[r2SCAN ΔSCF on HSE06 geometries] SiO2 on Si(001), O atom (bonded to 2 Si at 1.64 to 1.66 Å with an angle of 154°; 2.2 Å from the defect's centre; 0.5 Å into the amorphous SiO2 from the interface) at a regular Si-Si bond with added F (charge -1; 0.3 Å into the amorphous SiO2 from the interface) in a stack (remark: atoms' shifts narrowly missed their lab check; one small model of the interface; the passivant doesn't stay bonded at the defect): core-level O 1s binding-energy shift (relative to the mean line inside the amorphous SiO2 without the defect) = -1.47 eV
[optB88-vdW//rev-vdW-DF2] surface reaction CH2CHCO_ads → CHCHCO_ads + H_ads on single-crystal Ni(111) (remark: not checked against measurements): reaction energy (each species adsorbed separately) = -0.13 eV
[r²SCAN] alpha-Al2O3 (space group R-3c), Y on Al's site next to a vacancy of O, net spin 1 μB at charge -1 and 0 μB at charge -2 (remark: the spin is unsure): mass-weighted displacement ΔQ between the charge states (-1/-2) = 1.55 amu^½ Å, largest displacement of an atom between the charge states (-1/-2) = 0.18 Å
[GGA-PBEsol] hydroxylated monoclinic HfO2(001) (bridging OH density 7.6 nm⁻²), band of the Hf-Cl stretch of Cl bonded to Hf (the lower in wavenumber of 2 such; one mode per cell) at the reacting site before the step O-H* + O-HfCl3* → (O)2HfCl2* + HCl (earlier: HfCl4 binds at O-H and loses Cl as HCl; one surface proton had also moved), 1.1 nm² cell (remark: such values missed their lab check in r2SCAN+rVV10; less sure, as it couples to atoms that were held): harmonic wavenumber = 306 cm-1
[r2SCAN+rVV10] Pt(111)/w-AlN(0001)/Pt(111) capacitor in short circuit, 8 cation planes thick, fcc Pt strained to fit the film, abrupt single-domain model, with 2/3 N added for each outermost cation at its top interface, polarized toward the top interface (remark: not checked against measurements; an electrode reconstructed; an electrode reconstructed in the reference capacitor): shift of the top interface's electron barrier from the stoichiometric interface's = -0.20 eV
[binary-encounter-Bethe (BEB) theory on G0W0 levels//ωB97X-D3(BJ)] gaseous CoOCl, name: chlorooxocobalt (remark: not checked against measurements): total electron-impact ionization cross section at 12 eV = 0.0742 Å², total electron-impact ionization cross section at 15 eV = 0.957 Å², total electron-impact ionization cross section at 20 eV = 2.64 Å², total electron-impact ionization cross section at 30 eV = 4.99 Å², total electron-impact ionization cross section at 50 eV = 7.20 Å², total electron-impact ionization cross section at 70 eV = 7.89 Å²
[HSE06 on r2SCAN+rVV10 geometries] monoclinic (P21/c) Hf0.5Zr0.5O2 with Ce on 12.5% of the cation sites, clamped to the polar phase's (001) plane at +2% biaxial strain, in its own lowest orientation, one quasi-random Hf14Zr14Ce4O64 cell (remark: not checked against measurements): highest filled level relative to the polar Pca21 film's (aligned at the anions) = 0.01 eV, lowest empty level relative to the polar Pca21 film's (aligned at the anions) = 0.21 eV
[HSE06 ΔSCF on r2SCAN geometries] monoclinic Ga2O3, titanium-beryllium pair (Ti_Ga–Be_Ga), charge 0, on the Ga site with 4 O at 1.84 to 1.87 Å and the Ga site with 6 O at 1.94 to 2.08 Å, atom: Be with 4 O at 1.61 to 1.87 Å, part of the defect (remark: such values missed their lab check, which had only other elements): core-level Be 1s binding-energy shift (relative to Be on Ga's site at charge -1) = 0.61 eV
[PBE0-D3(BJ) on r2SCAN+rVV10 geometries] amorphous GeSe, reaction Ge-Se + NH3 → Ge-NH2 + H-Se of one molecule with one Ge-Se bond, at one 2.4 Å bond picked as typical, with the attacked Ge bonded to 2 Se and 2 Ge, and the leaving Se to 2 Ge at an angle of 96° to the bond (remark: a learned potential made the glass; the highest of 2 saddles; the attacked bond doesn't fully break): calculated gap of the cell at Γ (at the transition state) = 2.02 eV
[r2SCAN+rVV10] bare TiN(100), reaction AlMe2Cl → AlMeCl* + Me* (dissociative adsorption), 1.16 nm² cell (remark: this method missed its lab check on barriers; its electronic state is in doubt): activation barrier (from the adsorbed state) = 1.90 eV, transition-state energy (relative to the separated reactants) = -0.51 eV, reverse barrier = 0.05 eV
[LDA] TiO2 in the rutile structure with Ti partially replaced by La and V (1 and 1, respectively, in 16 formula units), lowest arrangement found, stress-free, space group P1, the ideal rutile cell's axes a ≤ b (remark: the same calculation in PBEsol on the r2SCAN+rVV10 structure missed its lab check; the rutile cell is partly reconstructed; the rutile cell can't hold a distortion that may lower it): optical permittivity along a = 7.08, optical permittivity along b = 7.06, optical permittivity along c = 8.32
[HSE] ZrHfO4 (space group Pc), fluorine-carbon pair (F_O–C_O), polar orthorhombic phase, Hf and Zr in alternate (001) planes, charge 0, spin 1/2, on the O site with 1 Hf and 2 Zr at a mean 2.11 Å and the O site with 2 Hf and 2 Zr at a mean 2.19 Å, about C1 symmetry, nucleus: C with 2 Hf at 2.15 to 2.26 Å and 2 Zr at 2.20 to 2.22 Å, part of the defect and with the most spin (remark: this charge is never the stable one): isotropic ¹³C hyperfine coupling a = 29.5 MHz, axial ¹³C hyperfine coupling b (A∥ = a + 2b) = 58.1 MHz, net spin on the atom (in its Voronoi cell) = 0.678 electrons, net s spin on the atom (in its PAW sphere) = 0.016 electrons, net p spin on the atom (in its PAW sphere) = 0.338 electrons